a-SiO2 with 4.1 surface OH sites per nm², band of the bend of CH bonded to two C and Hf (the 4th highest in wavenumber of 5 such; 2 modes per cell) at the reacting site before the step O-H* + O-Hf(C5H5)(NMe2)2* → (O)2Hf(C5H5)(NMe2)* + HNMe2 (earlier: HfCp(NMe2)3 binds at O-H and loses NMe2 as HNMe2), A_cell = 1.5 nm² by r2SCAN+rVV10 (remark: such values missed their lab check in r2SCAN+rVV10; one small patch, and a learned potential made the glass) → lowest harmonic frequency in the band 907 cm-1, position of the band's highest-lying mode in the harmonic approximation 920 cm-1
dissociation of adsorbed CH3NCH2 into adsorbed CH2NCH2 and H on the Hf/N-terminated HfN(100) surface by harmonic transition-state theory on RPBE//rev-vdW-DF2 (remark: the program warned about an electronic state) → log10(k1/s⁻¹), forward step, T = 200 °C 5.4, log10(k1/s⁻¹), forward step, T = 300 °C 6.6, log10(k1/s⁻¹), forward step, T = 400 °C 7.5, base-10 logarithm of the per-site reverse rate constant in s⁻¹ at 300 °C and unit coverages 9.6, common logarithm of the reaction probability per molecule striking the surface from the gas at 300 °C 0.0
free-standing single layer of 1T-HfSe2 with one Hf atom missing by rev-vdW-DF2 (remark: such values missed their lab check) → (0/-2) CTL above the VBM 0.49 eV, (0/-2) CTL below the CBM 0.08 eV, CTL (0/-2) w.r.t. vacuum -5.20 eV
first transition state in the aqueous cleavage of the Si-Si bond of Si(SiH3)(OH)2-SiH3 (a cluster model of silicon) by water (helped by NH3), 3 further explicit waters, etchant at 1 mol/L, associative path; at this point: Si-O forms and H transfer by B3LYP-D4/C-PCM → Si-Si bond distance (bond to the leaving group) 2.354 Å, modulus of the imaginary frequency ωi 752 cm-1, length of the forming Si–O bond 2.114 Å, angle between the forming bond and the leaving-group bond 85 degrees
gaseous WHF2, name: difluorohydridotungsten by ωB97M-V//ωB97X-D3(BJ) (remark: a ground state's spin is unsure) → cation energy change on optimisation from the neutral molecule's geometry -0.53 eV, ΔE_relax (anion, neutral geometry → anion geometry) -0.16 eV
Ir(111) with adsorbed Zn(C2H5)Cl by detailed balance with unit sticking on rev-vdW-DF2 (remark: this method missed its lab check on binding energies; a bond is so stretched that an adsorbate may be little more than its pieces; some starts fell apart, so it may be short-lived) → log10 of the desorption rate constant in s⁻¹ at 200 °C -0.7, log10 of the desorption rate constant in s⁻¹ at 300 °C 2.2, log10 of the desorption rate constant in s⁻¹ at 400 °C 4.1
excess chlorine atom in a-Ta4N5, in one cell, at the most stable site, with nearby atoms Ta 2.52, Ta 2.54, N 2.65, N 2.65, N 2.73, Ta 2.73, Ta 2.96, Ta 3.17, Ta 3.20 Å away, without zero-point energy by RPBE on rescaled r2SCAN geometries (remark: not checked against measurements; the glass itself settled at a site, which makes this unsure; a most stable site has a host atom moved to another place, and a lower one may have been missed; a learned potential made the glass) → energy of solution per solute atom at the most favorable site with respect to gas-phase Cl2 0.02 eV
gas-phase reaction GaEt3(py) → GaEt3 + pyridine, py: pyridine by r2SCAN-D4//PBE0-D3(BJ) (remark: this method missed its lab check) → DH_298 (bond dissociation enthalpy) 82.2 kJ mol⁻¹
deprotonation of [Ru(NH3)(H2O)5]²⁺ in water to give [Ru(NH3)(OH)(H2O)4]⁺ and H⁺ by LC-ωPBE-D3(BJ)/SMD//B3LYP-D4 with no outer waters and a literature proton hydration energy (remark: the same calculation in ωB97M-V/SMD missed its lab check; the method's mean absolute error on like measurements is 4.1 log units) → −log₁₀ Ka (T = 25 °C) 12.9
the gas-phase reaction Ta((CH3)3CN)(N(CH3)2)3 → Ta((CH3)3CN)(CH3NCH2)(N(CH3)2) + HN(CH3)2 by RPBE//PBE0-D3(BJ) (remark: not checked against measurements) → reaction enthalpy at 298 K 202.9 kJ mol⁻¹
Ru(0001)-(2×2) with 0.25 ML of O in hcp sites, intact adsorbed PH3, adsorbate coverage of 0.99 per nm² by r2SCAN on r2SCAN+rVV10 geometries (remark: at best metastable, as a reacted form is lower) → surface work function in the presence of the adsorbate 4.65 eV
Σ99 (557)[1-10] symmetric tilt grain boundary in rock-salt MgO by PBEsol (remark: from thin grains and few k-points, so it can be tenths of an eV off; the two grains' band edges are offset, which narrows the gap) → highest occupied level relative to the bulk valence band maximum 0.38 eV, E_LUL − E_CBM,bulk -0.73 eV
OH- and H-passivated Si(100)-(2×1) with one of each on every dimer and the OH groups lined up on a single side of the row, reaction O-H* + HfCl4 → O-HfCl3* + HCl, slab cell with a surface area of 1.18 nm² by ωB97M-V//r2SCAN+rVV10 (remark: not checked against measurements) → ΔE, separated reactants → adsorbed products -0.78 eV, reaction energy to the fully separated products, referenced to the separated reactants -0.61 eV, gaseous product desorption energy 0.17 eV
RuCp2 adsorbed on bare monoclinic ZrO2(-111), coverage 0.75 per nm², intact by HSE06-D3//r2SCAN+rVV10 (remark: not checked against measurements) → adsorbate binding energy Eb (more negative = stronger binding) -1.04 eV
interstitial oxygen in amorphous gallium zinc oxide (Ga:Zn = 1:1), site where it relaxes to a peroxide ion in the 0 charge state, with one O coordinated to Zn at 1.96 and 1.98 Å and the other to Ga at 1.91 Å and Zn at 2.17 Å by HSE06 (remark: a learned potential made the glass; not checked against measurements, and a related check on crystals missed; one site in one model) → (0/-2) CTL above the VBM 1.86 eV
amorphous Ga-Zn oxide (Ga:Zn = 1:2), Zn atom (bonded to 4 O; 3.75 Å from the defect) at interstitial H (charge -1; as a hydroxyl; nearest metals Zn at 2.5 Å, Zn at 2.7 Å, Zn at 2.8 Å, Ga at 2.9 Å and Ga at 3.0 Å) by r²SCAN (remark: not checked against measurements; a learned potential made the glass; it may ionize in a larger cell; metals trap two of the electrons, and in HSE06 such forms are almost never as stable as charge +1; without the cell's charged background, about 0.2 eV higher per unit of positive charge; with the core hole its sign may differ) → initial-state Zn 1s core-level shift (CLS) from the mean Zn binding energy in the defect-free film 0.00 eV, initial-state Zn 1s core-level binding energy shift relative to the same atom in the defect-free structure 0.03 eV
nitrided SiO2 on the polar faces of 4H-SiC, O atom (bonded to 2 Si at 1.66 Å with an angle of 118°; 2.6 Å from the defect's centre; 0.9 Å into the amorphous SiO2 from the interface at the Si face (0001) of 4H-SiC) at an O vacancy (charge 0; 0.9 Å into the amorphous SiO2 from the interface at the Si face (0001) of 4H-SiC) in a stack by HSE06 (remark: one small model of the interface) → q_O (IAO, ground state) -0.89 e
the gas-phase reaction AlHCl2 → AlHCl + Cl by a collision-limit estimate on r2SCAN-D4//PBE0-D3(BJ) with Lindemann falloff (remark: not checked against measurements) → decadic logarithm of the maximum rate coefficient in s⁻¹ at 300 °C in 100 Pa of N2 -30.8
uncovered (-111) face of HfO2 in the monoclinic phase, one impact of a neutral 25 eV Cl atom, incident along the normal, aimed at a point 0.1 Å from the highest Hf atom, on a line that passes 1.69 Å from O at the top and 0.10 Å from Hf 0.9 Å below the top, slab at 0 K, depths below the host's highest atom, negative above it by r2SCAN molecular dynamics (remark: one trajectory, not a mean) → projectile kinetic energy Ek at time 33.9 fs 8.69 eV, projectile kinetic energy Ek at time 42.1 fs 11.65 eV, projectile kinetic energy Ek at time 50.1 fs 11.03 eV, projectile kinetic energy Ek at time 58.3 fs 10.70 eV
a-Al2O3 slab with 7.2 surface OH per nm², MoF6 adsorbed on a full inhibitor layer of bis(dimethylamino)dimethylsilane (bound by SiMe2(NMe2)2 + H* → SiC4H12N* + C2H7N; 1.8 per nm²), less one molecule per cell,, slab cell with a surface area of 1.11 nm² by optB88-vdW//r2SCAN+rVV10 (remark: not checked against measurements; includes a rearrangement of the surface; one patch of a glass that a learned potential made; the slab has a lower form) → adsorption energy for molecular (undissociated) adsorption, negative if favourable -1.10 eV
reaction MoOCl4* + SiCl3* → MoOCl3* + SiCl4* on the Si-terminated tetragonal MoSi2(112) surface by optB88-vdW//rev-vdW-DF2 (remark: this method puts whole depositions too far uphill; the surface itself rearranges) → ΔEr (each adsorbed species calculated separately) 0.19 eV
gas-phase dissociative electron attachment e⁻ + Ni(EtCp) → Ni⁻ + EtCp by r2SCAN-D4//ωB97X-D3(BJ) (remark: not checked against measurements) → thermodynamic energy threshold E_thr at 0 K 1.66 eV
amorphous In-Ga-Zn-O (In:Ga:Zn = 1:1:4), O atom (bonded to 1 In, 1 Ga and 1 Zn at 1.83 to 2.08 Å), undefected host, quenched structure no. 1 by r2SCAN with semicore states (remark: such values missed their lab check; a learned potential made the glass; the sign means little, as η is near 1) → C_Q(¹⁷O) 4.23 MHz
second intermediate in the aqueous cleavage of the Si-N bond of Si(NH2)3-NHSiH3 (a cluster model of silicon nitride) by acid hydrolysis with H3O⁺, 3 further explicit waters, etchant at 1 mol/L, associative path; at this point: adduct by B3LYP-D4/C-PCM → silicon–nitrogen separation along the bond to the leaving group 1.735 Å, Si–O bond distance (new bond) 1.658 Å, angle of the new bond relative to the bond to the leaving group 119 degrees